DFT results

Calculations on Cu2CdGeTe4 (Ama2, No. 40) (in the Cu2CdSiTe4 lattice) with HSE06 yield a calculated lowest direct band-gap energy E_dir of 0.477 eV.
Calculations on SiC (P3m1, No. 156) (biaxially strained by +2% in the (11-20) plane) with GFN1-xTB (tight binding) yield a calculated lowest direct band-gap energy E_dir of 2.823 eV. Experimentally, unstrained SiC (3C, F-43m) has a smallest direct gap of 6.0 eV (298 K).
With HSE06@PBE, we obtain for Al4CO4 (Cmc21) (+1.5% uniaxial strain along [001]) a calculated lowest direct band-gap energy E_dir of 5.215 eV.
With HSE06, we obtain for Ag2HfSeO6 (R3, No. 146) (in the Ag2HfTeO6 lattice) a calculated lowest direct band-gap energy E_dir of 2.110 eV and a median optical transition energy of 9.989 eV.